Calculated properties

Ra2SbI (Fm-3m) was studied in HSEsol, where its total magnetic moment per atom equals 0.00 Bohr magnetons per atom. HfFe6Be6 (Immm) was studied in r²SCAN, where its total magnetic moment per atom equals 1.04 Bohr magnetons per atom. Within r²SCAN, PbRuO3 (Imma) is found to have a total magnetic moment per atom of 0.39 Bohr magnetons per atom. PtZnIn2 (Cmcm) was studied in r²SCAN, where its total magnetic moment per atom equals 0.00 Bohr magnetons per atom. Within PBE, FeAlMoO6 (Immm) is found to have a total magnetic moment per atom of 0.00 Bohr magnetons per atom. Within PBE, AgO (I41/a) is found to have a total magnetic moment per atom of 0.00 Bohr magnetons per atom. CdZnNI (Pnma) was studied in r²SCAN, where its total magnetic moment per atom equals 0.00 Bohr magnetons per atom. RaBaFeWO6 (P42/mmc) was studied in r²SCAN+U, where its total magnetic moment per atom equals 0.00 Bohr magnetons per atom.